Computed values

According to r2SCAN+rVV10, the band of the Al-O stretch of OH bonded to two Al (2 modes per cell) at the reacting site after the step O-H* + Si(nPr)Cl3 → O-Si(nPr)Cl2* + HCl on hydroxylated α-Al2O3(0001) surface with 15.3 bridging OH groups per nm² (1.4 nm² cell) (remark: such values missed their lab check in r2SCAN+rVV10; the product may have lower forms; less sure, as it couples to atoms that were held) has an intensity-weighted mean harmonic frequency of 688 cm-1.

According to HSE06 on r2SCAN+rVV10 geometries, wz-GaN:Ca,Zr with 16.7% Ca and 16.7% Zr as percentages of all cation sites ((0001) film at +2% biaxial strain, one quasi-random Ga32Ca8Zr8N48 cell, lowest unconstrained path found for polarization reversal in 48 formula units) (remark: not checked against measurements) has an activation barrier for ferroelectric switching of 65.3 meV per formula unit.